ScAlGe (P4/nmm, #129) by r2SCAN => DOS within ~0.4 eV of EF 0.468 states/eV per atom
TiNi8 (I4/mmm, #139) by PBEsol => DOS within ~0.4 eV of EF 1.303 states/eV per atom, electron spin polarization in an energy window around EF -26.50 %, largest local spin magnetic moment μ_spin 0.290 Bohr magnetons